At the transition-state theory on HSE06-D3(BJ)//r2SCAN+rVV10 level, HfCl4 adsorbed on NH2-functionalized α-cristobalite SiO2(101) (4.9 groups nm⁻²) (1.63 nm² slab cell, gas phase at 10 Pa) (remark: not checked against measurements; the slab has a lower form; the surface is metastable, as it has a lower form) shows a log10 of the equilibrium fractional coverage by the intact molecule, ignoring reactions (250 °C) of 0.0.
According to RPBE//rev-vdW-DF2, the step in which adsorbed CCH2CHC and adsorbed O react to give adsorbed CCHCHC and adsorbed OH on Rh(211) (remark: not checked against measurements) has a reaction energy (each species adsorbed separately) of -0.33 eV.
At the HSE06 on r2SCAN geometries level, an O atom (bonded to 1 In, 1 Ga and 2 Zn; 2.82 Å from the defect) at an O vacancy (charge +2; the missing O was bonded to 1 In, 1 Ga and 1 Zn; nearest metals In at 2.2 Å, Zn at 2.3 Å, Ga at 2.8 Å, Zn at 3.1 Å and Zn at 3.4 Å) in amorphous InGaZnO_x (In/Ga/Zn molar ratio 1/1/4) (remark: such values missed their lab check; a learned potential made the glass) shows a quadrupole coupling C_Q of ¹⁷O of 3.32 MHz.
According to GGA-PBEsol, Mn at the (11-21)[1-100] symmetric tilt grain boundary in hcp Ru (substituting for Ru, 2.39 solute atoms per nm²) has a magnetic moment of the Mn solute of 2.26 μB.
According to r2SCAN meta-GGA, a niobium interstitial (Nb_i) in diamond cubic Si (μ_tot(q = 0) = 1 μB, μ_tot(q = -1) = 0 μB) (remark: such energies were too low in their lab check) has a vertical emission energy if radiative (electron capture at charge 0) of 0.07 eV, a vertical photoionization energy (electron release from charge -1) of 0.19 eV, a vertical emission energy if radiative (hole capture at charge -1) of 0.58 eV and a vertical photoionization energy (hole release from charge 0) of 0.70 eV.
According to PBE0-D3(BJ)//ωB97X-D3(BJ), the reactant complex for gas-phase oxidative addition of SiH4 to NiCl2 to give NiH(SiH3)Cl2 (triplet spin state) (remark: not checked against measurements) has an enthalpy at 298 K relative to the separated reactants of -30.1 kJ/mol.
According to ωB97M-V//PBE0-D3(BJ), the gas-phase reaction Al(GeH3)Cl2 → AlCl2 + GeH3 (remark: not checked against measurements) has a bond dissociation enthalpy at 298 K of 287.8 kJ/mol, a Gibbs energy of reaction at 298 K and 1 bar of 247 kJ/mol, a Gibbs energy of reaction at 500 K and 1 bar of 218 kJ/mol and a Gibbs energy of reaction at 700 K and 1 bar of 189 kJ/mol.
According to PBEsol on r2SCAN geometries, an extra Cu atom in OSG (SiCOH) in which one quarter of the bridges are CH2 (defect charge +1, ensemble average over cells) (remark: not checked against measurements; the glass is a bond-switching model) has a barrier to migrate 10 Å from its lowest site of 0.73 eV.